DFT results

Calculations on La3BeCN2 (210) (space group P4/mmm) with r2SCAN yield a work function of 2.1 eV. With r2SCAN+rVV10, we obtain for PbSn2Te4 (space group R3m) a formation energy of -0.3 eV/atom. Calculations on As2P9 (space group C2/c) with vdW-DF3-opt2 yield a net magnetic moment of 0.0 μB/atom. With r2SCAN, we obtain for Ho3Pt2 (221) (space group P4/mbm) a surface energy of 1.2 J/m2. Calculations on LuMg2InO2(PO4)2 (space group P2_1/c) with r2SCAN+rVV10 yield a formation energy of -2.8 eV/atom. Calculations on PrPaO4 (space group Pbcm) with HSE06 (remark: 4f levels left out) yield a theoretical least direct gap of 4.59 eV. Calculations on PtGe2O6 (space group P21/c) with r2SCAN yield a formation energy of -1.4 eV/atom. Calculations on Ru3Ir (space group R-3m) with r2SCAN yield a bulk modulus of 351 GPa. With optB86b-vdW, we obtain for WSeS (space group P31c) a formation energy of -0.7 eV/atom. With r2SCAN, we obtain for DyCo2B2 (105) (space group I4/mmm) (non-spin-polarized) a surface energy of 2.3 J/m2. Calculations on NiPt5GaAl (110) (space group P4/mmm) with r2SCAN yield a surface energy of 2.0 J/m2. With PBEsol, we obtain for Pd3As2Se4 (space group Pbca) a shear modulus of 34 GPa and a Young's modulus of 92 GPa. Calculations on LaAsO3 (space group P21/m) with r2SCAN+rVV10 yield a volume of 14 Å³/atom. With r2SCAN, we obtain for BaSiN2 (010) (space group Cmce) an ionization energy of 1.7 eV. With r2SCAN, we obtain for LuZnGaO4 (001) (space group P2/m) an ionization energy of 6.7 eV. Calculations on Th3Ni3Sb4 (space group I-43d) with HSE06 yield a theoretical band gap of 1.0 eV.